| compound | space group | functional | remark | result |
|---|---|---|---|---|
| PdSbO4 | Cmmm | r2SCAN meta-GGA | - | largest site-resolved magnetic moment 0.49 Bohr magnetons; saturation magnetization 0.00 T; abs((N_↑ − N_↓)/(N_↑ + N_↓)) at E_F 0.00 %; energy of the lowest non-ferromagnetic order relative to the ferromagnetic state -18 meV per magnetic atom |
| Y16MnW7O48 | P1 | r2SCAN meta-GGA | the magnetic order is undecided | largest site-resolved magnetic moment 1.80 Bohr magnetons; saturation magnetization 0.01 T; energy of the lowest non-ferromagnetic order relative to the ferromagnetic state 0.0 meV per magnetic atom |
| dysprosium manganese phosphide Dy2Mn12P7 | P-6, No. 174 | r²SCAN+rVV10 | 4f moments left out | largest site-resolved magnetic moment 3.70 Bohr magnetons; saturation magnetization 0.00 T; abs((N_↑ − N_↓)/(N_↑ + N_↓)) at E_F 0.00 %; energy of the lowest non-ferromagnetic order relative to the ferromagnetic state -71 meV per magnetic atom |
| Mg18Zn8TiO27 | R-3m | r2SCAN meta-GGA | the magnetic order is undecided | largest site-resolved magnetic moment 1.26 Bohr magnetons; saturation magnetization 0.04 T; energy of the lowest non-ferromagnetic order relative to the ferromagnetic state 0.0 meV per magnetic atom |
| iron oxide Fe4O5 | Cmcm, No. 63 | r²SCAN+U | - | largest site-resolved magnetic moment 3.96 Bohr magnetons; saturation magnetization 0.00 T; energy of the lowest non-ferromagnetic order relative to the ferromagnetic state -86 meV per magnetic atom |
| strontium nickel vanadium oxide Sr15Ni16VO48 | P1, No. 1 | r²SCAN+U | the magnetic order is undecided | largest site-resolved magnetic moment 0.91 Bohr magnetons; saturation magnetization 0.04 T; energy of the lowest non-ferromagnetic order relative to the ferromagnetic state 0.0 meV per magnetic atom |
| vanadium iron germanide VFe6Ge | P4/mmm, No. 123 | r2SCAN meta-GGA | - | largest site-resolved magnetic moment 2.79 Bohr magnetons; saturation magnetization 1.54 T; abs((N_↑ − N_↓)/(N_↑ + N_↓)) at E_F 54 % |
| yttrium antimonide Y5Sb3 | P63/mcm, No. 193 | r2SCAN meta-GGA | the magnetic order is undecided | largest site-resolved magnetic moment 0.26 Bohr magnetons; saturation magnetization 0.07 T; abs((N_↑ − N_↓)/(N_↑ + N_↓)) at E_F 13 %; energy of the lowest non-ferromagnetic order relative to the ferromagnetic state 1 meV per magnetic atom |